{"formula": "an O vacancy with added 2 H near the interface of amorphous Al2O3 on amorphous InGaZn4O7", "case": "6.4 Å into the amorphous InGaZn4O7 from interface 1", "xc": "HSE06", "remark": "one site in one model; a metastable level; the glass itself may hold the carrier; this method missed its lab check", "Fermi level above the amorphous InGaZn4O7 VBM at which charge states +1 and 0 have equal formation energy [eV]": 1.85}